Calculated properties

crystal, symmetry, case, functional, remark, specific surface energy [J/m2]
cubic NbCo2Cu(110) slab, Fm-3m, 4.1 Å film, HSE, doubtful: it includes the strain energy of another functional's geometry, 2.55
tetragonal CoPt2Ni(100) slab, I4/mmm, 9.4 Å film, EAM (force field), -, 2.52
MoMnGaC, P-3m1, "(11-20) surface, 5.9 Å film", PET-OMat-S (machine-learned potential), -, 2.02
cubic FeRhCoGa(110) slab, F-43m, 4.1 Å film, GGA-PBEsol, -, 2.11